TbCrO3 (Pnma) / r2SCAN+U and HSE06 / wavenumber ν̃ of the most intense IR line 404 cm-1 / integrated IR intensity (strongest peak) 674 km/mol / total IR intensity 4426 km/mol / frequency of the highest polar LO mode 722 cm-1
monoclinic AgAl(SO<sub>4</sub>)<sub>2</sub> (C2/m, #12) / r2SCAN / wavenumber ν̃ of the most intense IR line 1051 cm-1 / integrated IR intensity (strongest peak) 2086 km/mol / total IR intensity 8410 km/mol / frequency of the highest polar LO mode 1303 cm-1
RbBrO3 (R3m) / r2SCAN / wavenumber ν̃ of the most intense IR line 770 cm-1 / integrated IR intensity (strongest peak) 1058 km/mol / total IR intensity 1443 km/mol / frequency of the highest polar LO mode 836 cm-1
trigonal Ba<sub>3</sub>Nb<sub>2</sub>VO<sub>9</sub> (P-3m1, #164) / r2SCAN+U and HSE06 / wavenumber ν̃ of the most intense IR line 252 cm-1 / integrated IR intensity (strongest peak) 5605 km/mol / total IR intensity 19195 km/mol / frequency of the highest polar LO mode 755 cm-1
CdP2 (Pna21) / r2SCAN / wavenumber ν̃ of the most intense IR line 198 cm-1 / integrated IR intensity (strongest peak) 77.9 km/mol / total IR intensity 309 km/mol / frequency of the highest polar LO mode 465 cm-1
Pb3FeF9·H2O (P-1) / r2SCAN+U and HSE06 / wavenumber ν̃ of the most intense IR line 3494 cm-1 / integrated IR intensity (strongest peak) 969 km/mol / total IR intensity 7068 km/mol / frequency of the highest polar LO mode 3612 cm-1
BaAgTeF (P4/nmm) / r2SCAN+rVV10 and r2SCAN / wavenumber ν̃ of the most intense IR line 202 cm-1 / integrated IR intensity (strongest peak) 337 km/mol / total IR intensity 906 km/mol / frequency of the highest polar LO mode 319 cm-1
orthorhombic Li<sub>2</sub>B<sub>2</sub>S<sub>5</sub> (Cmcm, #63) / r2SCAN / wavenumber ν̃ of the most intense IR line 871 cm-1 / integrated IR intensity (strongest peak) 1476 km/mol / total IR intensity 3239 km/mol / frequency of the highest polar LO mode 957 cm-1
monoclinic KLaP<sub>2</sub>S<sub>6</sub> (P2<sub>1</sub>/c, #14) / r2SCAN / wavenumber ν̃ of the most intense IR line 627 cm-1 / integrated IR intensity (strongest peak) 417 km/mol / total IR intensity 2815 km/mol / frequency of the highest polar LO mode 644 cm-1
monoclinic La<sub>4</sub>Al<sub>2</sub>O<sub>9</sub> (P2<sub>1</sub>/c, #14) / r2SCAN / wavenumber ν̃ of the most intense IR line 751 cm-1 / integrated IR intensity (strongest peak) 1139 km/mol / total IR intensity 11943 km/mol / frequency of the highest polar LO mode 888 cm-1
monoclinic HfZrO<sub>4</sub> (P2<sub>1</sub>/c, #14) / r2SCAN / wavenumber ν̃ of the most intense IR line 267 cm-1 / integrated IR intensity (strongest peak) 2606 km/mol / total IR intensity 8410 km/mol / frequency of the highest polar LO mode 738 cm-1
BiF3 (Pnma) / r2SCAN / wavenumber ν̃ of the most intense IR line 95 cm-1 / integrated IR intensity (strongest peak) 636 km/mol / total IR intensity 1931 km/mol / frequency of the highest polar LO mode 475 cm-1
rhombohedral NiPd(BO<sub>3</sub>)<sub>2</sub> (R-3, #148) / r2SCAN+U and HSE06 / wavenumber ν̃ of the most intense IR line 1229 cm-1 / integrated IR intensity (strongest peak) 6735 km/mol / total IR intensity 8894 km/mol / frequency of the highest polar LO mode 1356 cm-1
orthorhombic β-NaVO(PO<sub>4</sub>) / r2SCAN+U and HSE06 / wavenumber ν̃ of the most intense IR line 973 cm-1 / integrated IR intensity (strongest peak) 1864 km/mol / total IR intensity 8302 km/mol / frequency of the highest polar LO mode 1179 cm-1
triclinic AsS<sub>5</sub>F (P1, #1) / r2SCAN+rVV10 and r2SCAN / wavenumber ν̃ of the most intense IR line 554 cm-1 / integrated IR intensity (strongest peak) 435 km/mol / total IR intensity 809 km/mol / frequency of the highest polar LO mode 574 cm-1
monoclinic Ni(BF<sub>4</sub>)F (C2/c, #15) / r2SCAN+U and HSE06 / wavenumber ν̃ of the most intense IR line 1051 cm-1 / integrated IR intensity (strongest peak) 839 km/mol / total IR intensity 2844 km/mol / frequency of the highest polar LO mode 1175 cm-1
tetragonal Ba<sub>3</sub>Sc<sub>2</sub>O<sub>5</sub>Se (P4/mmm, #123) / r2SCAN / wavenumber ν̃ of the most intense IR line 291 cm-1 / integrated IR intensity (strongest peak) 4412 km/mol / total IR intensity 10109 km/mol / frequency of the highest polar LO mode 778 cm-1
trigonal PdPtTeO<sub>6</sub> (P-31c, #163) / r2SCAN and HSE06 / wavenumber ν̃ of the most intense IR line 534 cm-1 / integrated IR intensity (strongest peak) 2526 km/mol / total IR intensity 4785 km/mol / frequency of the highest polar LO mode 666 cm-1
monoclinic Mg<sub>3</sub>PtO<sub>2</sub>(BO<sub>3</sub>)<sub>2</sub> (C2/m, #12) / r2SCAN / wavenumber ν̃ of the most intense IR line 1423 cm-1 / integrated IR intensity (strongest peak) 2184 km/mol / total IR intensity 9694 km/mol / frequency of the highest polar LO mode 1504 cm-1
Ba2ZrSe2S2 (I4/mmm) / r2SCAN+rVV10 and r2SCAN / wavenumber ν̃ of the most intense IR line 352 cm-1 / integrated IR intensity (strongest peak) 2596 km/mol / total IR intensity 5504 km/mol / frequency of the highest polar LO mode 425 cm-1
monoclinic Sn<sub>3</sub>(PO<sub>4</sub>)<sub>2</sub> (P2<sub>1</sub>/c, #14) / r2SCAN / wavenumber ν̃ of the most intense IR line 1009 cm-1 / integrated IR intensity (strongest peak) 1399 km/mol / total IR intensity 10590 km/mol / frequency of the highest polar LO mode 1154 cm-1
low-temperature CrI<sub>3</sub> / r2SCAN+U+rVV10 and HSE06 / wavenumber ν̃ of the most intense IR line 219 cm-1 / integrated IR intensity (strongest peak) 262 km/mol / total IR intensity 290 km/mol / frequency of the highest polar LO mode 256 cm-1
trigonal RbAg<sub>3</sub>Cd(CN)<sub>6</sub> (P312, #149) / r2SCAN / wavenumber ν̃ of the most intense IR line 2209 cm-1 / integrated IR intensity (strongest peak) 735 km/mol / total IR intensity 2035 km/mol / frequency of the highest polar LO mode 2218 cm-1
orthorhombic Ag<sub>2</sub>GeO<sub>3</sub> (Cmc2<sub>1</sub>, #36) / r2SCAN / wavenumber ν̃ of the most intense IR line 717 cm-1 / integrated IR intensity (strongest peak) 516 km/mol / total IR intensity 2922 km/mol / frequency of the highest polar LO mode 808 cm-1
orthorhombic ZnMnO(AsO<sub>4</sub>) (Pnma, #62) / r2SCAN+U and HSE06 / wavenumber ν̃ of the most intense IR line 518 cm-1 / integrated IR intensity (strongest peak) 830 km/mol / total IR intensity 5146 km/mol / frequency of the highest polar LO mode 946 cm-1
alpha-K<sub>2</sub>Te<sub>2</sub> / r2SCAN+rVV10 and r2SCAN / wavenumber ν̃ of the most intense IR line 125 cm-1 / integrated IR intensity (strongest peak) 84.8 km/mol / total IR intensity 220 km/mol / frequency of the highest polar LO mode 150 cm-1
monoclinic MnScO<sub>3</sub> (P2<sub>1</sub>/c, #14) / r2SCAN+U and HSE06 / wavenumber ν̃ of the most intense IR line 476 cm-1 / integrated IR intensity (strongest peak) 869 km/mol / total IR intensity 4983 km/mol / frequency of the highest polar LO mode 766 cm-1
ScIn2AlO6 (R3) / r2SCAN / wavenumber ν̃ of the most intense IR line 417 cm-1 / integrated IR intensity (strongest peak) 2283 km/mol / total IR intensity 8647 km/mol / frequency of the highest polar LO mode 706 cm-1
scheelite-type BaWO4 (I41/a) / r2SCAN / wavenumber ν̃ of the most intense IR line 811 cm-1 / integrated IR intensity (strongest peak) 1920 km/mol / total IR intensity 3492 km/mol / frequency of the highest polar LO mode 901 cm-1
ScGeTaO6 (P42nm) / r2SCAN / wavenumber ν̃ of the most intense IR line 271 cm-1 / integrated IR intensity (strongest peak) 2316 km/mol / total IR intensity 11484 km/mol / frequency of the highest polar LO mode 818 cm-1
BiMnO(PO4) (P21/c) / r2SCAN+U and HSE06 / wavenumber ν̃ of the most intense IR line 1009 cm-1 / integrated IR intensity (strongest peak) 839 km/mol / total IR intensity 6475 km/mol / frequency of the highest polar LO mode 1112 cm-1
rhombohedral ZnIn<sub>2</sub>SnO<sub>6</sub> (R3, #146) / r2SCAN / wavenumber ν̃ of the most intense IR line 441 cm-1 / integrated IR intensity (strongest peak) 2435 km/mol / total IR intensity 6690 km/mol / frequency of the highest polar LO mode 651 cm-1